{"compound": "InTe5", "space_group": "Cm, no. 8", "method": "r2SCAN+rVV10", "density ρ [g/cm3]": 6.66, "energy above the lowest-energy combination of other phases [meV atom⁻¹]": 97, "cohesion energy [eV per atom]": 2.61, "density of states at the Fermi energy [per eV per atom]": 0.62}
{"compound": "LiBiO2", "space_group": "Ibam", "method": "r2SCAN+rVV10", "density ρ [g/cm3]": 7.35, "energy above the lowest-energy combination of other phases [meV atom⁻¹]": -15, "cohesion energy [eV per atom]": 4.10}
{"compound": "Hf2Ta3Si4", "space_group": "P2_1/c, no. 14", "method": "r2SCAN", "density ρ [g/cm3]": 11.50, "energy above the lowest-energy combination of other phases [meV atom⁻¹]": -62, "cohesion energy [eV per atom]": 6.94, "density of states at the Fermi energy [per eV per atom]": 0.29}
{"compound": "NiPo", "space_group": "P63/mmc", "method": "r2SCAN", "density ρ [g/cm3]": 11.01, "cohesion energy [eV per atom]": 3.35, "density of states at the Fermi energy [per eV per atom]": 0.61}
{"compound": "Ni3Ru2", "space_group": "Cmcm, no. 63", "method": "r2SCAN", "density ρ [g/cm3]": 10.63, "energy above the lowest-energy combination of other phases [meV atom⁻¹]": 126, "cohesion energy [eV per atom]": 5.18, "density of states at the Fermi energy [per eV per atom]": 1.31}
{"compound": "Hf7Ru(P2O7)8", "space_group": "P1", "method": "r2SCAN", "density ρ [g/cm3]": 3.99, "energy above the lowest-energy combination of other phases [meV atom⁻¹]": 6, "cohesion energy [eV per atom]": 6.06}
{"compound": "Y5NiS4", "space_group": "I4/m, no. 87", "method": "r2SCAN", "density ρ [g/cm3]": 4.88, "energy above the lowest-energy combination of other phases [meV atom⁻¹]": 25, "cohesion energy [eV per atom]": 5.59, "density of states at the Fermi energy [per eV per atom]": 0.61}
{"compound": "La2Sc2Ge2O", "space_group": "I4/mmm, no. 139", "method": "r2SCAN+rVV10", "density ρ [g/cm3]": 5.80, "energy above the lowest-energy combination of other phases [meV atom⁻¹]": -80, "cohesion energy [eV per atom]": 5.68, "density of states at the Fermi energy [per eV per atom]": 0.41}
{"compound": "Mg3BN3", "space_group": "P4/mmm, no. 123", "method": "r2SCAN", "density ρ [g/cm3]": 2.81, "energy above the lowest-energy combination of other phases [meV atom⁻¹]": 63, "cohesion energy [eV per atom]": 4.66, "experiment": "Mg3BN3 (hexagonal, Mg3BN3(I), low-pressure phase, P63/mmc): density = 2.4 g/cm³ (calculated from lattice parameters)"}
{"compound": "AuSi", "space_group": "Imma", "method": "r2SCAN", "density ρ [g/cm3]": 6.94, "energy above the lowest-energy combination of other phases [meV atom⁻¹]": 333, "cohesion energy [eV per atom]": 3.72, "density of states at the Fermi energy [per eV per atom]": 0.32}
{"compound": "Sm6MoO12", "space_group": "R-3", "method": "r2SCAN", "density ρ [g/cm3]": 7.18, "energy above the lowest-energy combination of other phases [meV atom⁻¹]": 5}
{"compound": "AuGaS2", "space_group": "P3m1", "method": "r2SCAN", "density ρ [g/cm3]": 7.34, "energy above the lowest-energy combination of other phases [meV atom⁻¹]": 212, "cohesion energy [eV per atom]": 3.36}
{"compound": "rock-salt ScP", "space_group": "Fm-3m", "method": "r2SCAN", "density ρ [g/cm3]": 3.35, "energy above the lowest-energy combination of other phases [meV atom⁻¹]": -267, "cohesion energy [eV per atom]": 5.40, "density of states at the Fermi energy [per eV per atom]": 0.10, "experiment": "density = 3.28 g/cm³ (X-ray), cohesive energy = 1062 kJ/mol, or 5.503 eV per atom (heats of formation)"}
{"compound": "Na9ScMo6O24", "space_group": "R-3, no. 148", "method": "r2SCAN", "density ρ [g/cm3]": 3.27, "energy above the lowest-energy combination of other phases [meV atom⁻¹]": 15, "cohesion energy [eV per atom]": 5.21}
{"compound": "Ag3PS4", "space_group": "Pmn2_1, no. 31", "method": "r2SCAN", "density ρ [g/cm3]": 4.66, "energy above the lowest-energy combination of other phases [meV atom⁻¹]": -21, "cohesion energy [eV per atom]": 3.24}
{"compound": "ZrMo2Al4", "space_group": "I4/mmm, no. 139", "method": "r2SCAN", "density ρ [g/cm3]": 5.66, "energy above the lowest-energy combination of other phases [meV atom⁻¹]": 35, "cohesion energy [eV per atom]": 4.88, "density of states at the Fermi energy [per eV per atom]": 0.46}
{"compound": "Li2Ba2HfS5", "space_group": "C2/m, no. 12", "method": "r2SCAN", "density ρ [g/cm3]": 4.46, "energy above the lowest-energy combination of other phases [meV atom⁻¹]": 15, "cohesion energy [eV per atom]": 4.85}
{"compound": "ZrSI", "space_group": "Pmmn, no. 59", "method": "r2SCAN+rVV10", "density ρ [g/cm3]": 4.99, "energy above the lowest-energy combination of other phases [meV atom⁻¹]": 1, "cohesion energy [eV per atom]": 5.05, "density of states at the Fermi energy [per eV per atom]": 0.35}
{"compound": "Hf3FeN", "space_group": "Cmcm, no. 63", "method": "r2SCAN", "density ρ [g/cm3]": 12.94, "energy above the lowest-energy combination of other phases [meV atom⁻¹]": 30, "cohesion energy [eV per atom]": 6.64, "density of states at the Fermi energy [per eV per atom]": 0.55}
{"compound": "YCuAs2", "space_group": "P4/nmm, no. 129", "method": "r2SCAN", "density ρ [g/cm3]": 6.70, "energy above the lowest-energy combination of other phases [meV atom⁻¹]": -22, "cohesion energy [eV per atom]": 4.37, "density of states at the Fermi energy [per eV per atom]": 0.21}
{"compound": "UCu4Si2", "space_group": "Pnnm, no. 58", "method": "r2SCAN", "density ρ [g/cm3]": 8.86, "energy above the lowest-energy combination of other phases [meV atom⁻¹]": 65, "cohesion energy [eV per atom]": 4.58, "density of states at the Fermi energy [per eV per atom]": 0.44}
{"compound": "BeIn2Se4", "space_group": "I-42m", "method": "r2SCAN+rVV10", "density ρ [g/cm3]": 5.13, "energy above the lowest-energy combination of other phases [meV atom⁻¹]": -2, "cohesion energy [eV per atom]": 3.60}
{"compound": "Ta3GaC", "space_group": "Cmcm", "method": "r2SCAN", "density ρ [g/cm3]": 14.23, "cohesion energy [eV per atom]": 7.42, "density of states at the Fermi energy [per eV per atom]": 0.382}
{"compound": "Zn2TeS", "space_group": "Cm, no. 8", "method": "r2SCAN", "density ρ [g/cm3]": 5.08, "energy above the lowest-energy combination of other phases [meV atom⁻¹]": 50, "cohesion energy [eV per atom]": 2.76}